Simulation summary

We ran PBE0-D3(BJ)/SMD//B3LYP-D4 on the rupture of the Si–N linkage of Si(NHSiH3)2(OH)–NHSiH3 (a molecular model of silicon nitride) on reaction with the F⁻ ion in water (3 extra explicit H2O, [etchant] = 1 M, associative pathway) (remark: this method missed its lab check; the change with temperature is unreliable; ωB97M-V's Si-N barriers are far below those from measured etch rates) and found that its log10 of the per-bond transition state theory rate in s⁻¹ at 80 °C in 1 M etchant is 0.8.

We ran ωB97M-V/C-PCM//B3LYP-D4 on Si-Si bond oxidation by H2O2 in water (silicon cluster model SiH(OH)2-SiH3) (stepwise oxidative pathway, 1 M etchant, 3 added explicit waters) (remark: this method missed its lab check; the change with temperature is unreliable) and found that its log10 of the per-bond transition state theory rate in s⁻¹ at 80 °C in 1 M etchant is -2.7.

When acidic Si–N hydrolysis (cluster: Si(NH2)3-NHBH2, model for: SiBN, etchant: aq. H3O⁺) (3 extra explicit H2O, [etchant] = 1 M, associative pathway) is calculated with r2SCAN-D4/SMD//B3LYP-D4 (remark: this method missed its lab check; the change with temperature is unreliable; probably overstates the barrier, as another protonated group would leave first; ωB97M-V's Si-N barriers are far below those from measured etch rates), the log10 of the per-bond transition state theory rate in s⁻¹ at 80 °C in 1 M etchant is -3.1 and the log10 of the per-bond transition state theory rate in s⁻¹ at 160 °C in 1 M etchant is -0.2.

We ran LC-ωPBE-D3(BJ)/SMD//B3LYP-D4 on the aqueous cleavage of the Si-N bond of Si(NH2)3-N(CH3)SiH3 (a cluster model of SiCN) by H3PO4 (3 further explicit waters, etchant at 1 mol/L, associative path) (remark: this method missed its lab check; the change with temperature is unreliable; probably overstates the barrier, as another protonated group would leave first; ωB97M-V's Si-N barriers are far below those from measured etch rates) and found that its log10 of the per-bond transition state theory rate in s⁻¹ at 80 °C in 1 M etchant is 6.4 and its log10 of the per-bond transition state theory rate in s⁻¹ at 160 °C in 1 M etchant is 7.5.

When the aqueous cleavage of the Si-N bond of Si(NHSiH3)2F-NHSiH3 (a cluster model of silicon nitride) by HF with HCl (3 further explicit waters, etchant at 1 mol/L, its parts already together, associative path) is calculated with LC-ωPBE-D3(BJ)/SMD//B3LYP-D4 (remark: this method missed its lab check; the change with temperature is unreliable; ωB97M-V's Si-N barriers are far below those from measured etch rates), the log10 of the per-bond transition state theory rate in s⁻¹ at 80 °C with 1 M preformed etchant complex is 5.7.

We ran LC-ωPBE-D3(BJ)/SMD//B3LYP-D4 on the Si–H bond-breaking reaction of SiHF2-H with water in the aqueous phase (microsolvated by 3 additional waters, in pure water, associative channel) (remark: this method missed its lab check; the change with temperature is unreliable) and found that its base-10 logarithm of the per-bond Eyring rate (s⁻¹) in neat water at 80 °C is 2.0 and its base-10 logarithm of the per-bond Eyring rate (s⁻¹) in neat water at 160 °C is 2.6.

When the Sn-O bond-breaking step in wet etching of a tin-oxo resist by aqueous HF (cluster model Sn(CH3)(OH)2-OSn(OH)2CH3) (microsolvated by 3 extra waters, 1 mol/L etchant, metal binds the entering ligand first) is calculated with LC-ωPBE-D3(BJ)/SMD//B3LYP-D4 (remark: this method missed its lab check; the change with temperature is unreliable; the metal has fewer neighbors than in many solids, so may react far more easily than its film; the metal may hold too few waters; ωB97M-V's barriers on metals are below measured ones; forms with a further bridge, which can be much lower, were left out), the log10 of the per-bond transition state theory rate in s⁻¹ at 80 °C in 1 M etchant is 6.3.

When the Sn-O bond-breaking step in wet etching of a tin-oxo resist by aqueous H2SO4 (cluster model Sn(CH3)(OH)2-OSn(OH)2CH3) (3 additional explicit water molecules, 1 M preassociated etchant, incoming ligand binds to the metal first) is calculated with LC-ωPBE-D3(BJ)/SMD//B3LYP-D4 (remark: this method missed its lab check; the change with temperature is unreliable; the metal has fewer neighbors than in many solids, so may react far more easily than its film; the metal may hold too few waters; ωB97M-V's barriers on metals are below measured ones; forms with a further bridge, which can be much lower, were left out), the log10 of the per-bond transition state theory rate in s⁻¹ at 80 °C with 1 M preformed etchant complex is 8.6 and the log10 of the per-bond transition state theory rate in s⁻¹ at 160 °C with 1 M preformed etchant complex is 9.3.